Calculated properties

[the Bethe-Salpeter equation (on r²SCAN's bands)] CuC2H6SeCl (#14): BSE binding energy of the lowest singlet exciton = 1.282 eV, ΔEST = 166.5 meV, oscillator strength of the first bright exciton along its strongest polarization direction = 2.2 per nm³, total oscillator strength density of the lowest-lying bright exciton = 0.72 per nm³, energy of the first non-dark singlet exciton relative to the lowest singlet = 17 meV, energy of the first bright exciton relative to the lowest singlet exciton = 374 meV
[PBEsol, with HSE06's band energies] 1T-zirconium diselenide: relative contribution of acoustic phonons to the resistivity for conduction electrons, to the nearest 5 per cent = 5 %, momentum relaxation time τm of electrons = 15 fs, mobility of electrons along the most favourable axis, calculated with full matrix elements = 64 cm²/(V s), n-type Seebeck coefficient magnitude predicted by that model for 10¹⁸ carriers/cm³ = 500 uV/K, n-type density-of-states effective mass from HSE06 bands = 1.46 m₀, basal-plane electron mobility (tetragonal, trigonal or hexagonal crystal) = 64 cm²/(V s)